[the study of a defect (r2SCAN+rVV10, against HSE06's band edges)] Ca4Bi2O in I4/mmm, Ag on Ca's site: defect formation energy for a midgap Fermi level, minimized over the allowed atomic chemical potentials = 0.72 eV, defect formation energy E_f (most stable site, EF at mid-gap, growth conditions favoring the defect) = 0.72 eV
[the study of a defect (r2SCAN+rVV10, against HSE06's band edges)] CdCu₂GeTe₃Se in Cm, #8, Cr_Cu: defect formation energy for a midgap Fermi level, minimized over the allowed atomic chemical potentials = 1.61 eV